Simulation summary

a collision-limit estimate on ωB97M(2)//PBE0-D3(BJ) gives the gas-phase reaction LaCp2F → LaCp2 + F (remark: not checked against measurements) an upper-limit estimate of log10(k∞ / s⁻¹) at T = 200 °C of -54.4, an upper-limit estimate of log10(k∞ / s⁻¹) at T = 300 °C of -41.9 and an upper-limit estimate of log10(k∞ / s⁻¹) at T = 400 °C of -33.2.
a collision-limit estimate on ωB97M(2)//PBE0-D3(BJ) predicts that the gas-phase reaction NbCl5(NCMe) → NbCl5 + MeCN (NCMe: acetonitrile) (remark: not checked against measurements) has an upper-limit estimate of log10(k∞ / s⁻¹) at T = 200 °C of 9.3, an upper-limit estimate of log10(k∞ / s⁻¹) at T = 300 °C of 10.7 and an upper-limit estimate of log10(k∞ / s⁻¹) at T = 400 °C of 11.7.
a collision-limit estimate on PBE0-D3(BJ) predicts that the gas-phase reaction TiCpH3 → TiCpH2 + H (remark: not checked against measurements) has an upper-limit estimate of log10(k∞ / s⁻¹) at T = 200 °C of -8.0, an upper-limit estimate of log10(k∞ / s⁻¹) at T = 300 °C of -3.6 and an upper-limit estimate of log10(k∞ / s⁻¹) at T = 400 °C of -0.6.
a collision-limit estimate on r2SCAN-D4//PBE0-D3(BJ) predicts that the gas-phase reaction Mo(CO)5(PF3) → Mo(CO)5 + PF3 (remark: not checked against measurements) has an upper-limit estimate of log10(k∞ / s⁻¹) at T = 200 °C of 1.8, an upper-limit estimate of log10(k∞ / s⁻¹) at T = 300 °C of 4.8 and an upper-limit estimate of log10(k∞ / s⁻¹) at T = 400 °C of 6.8.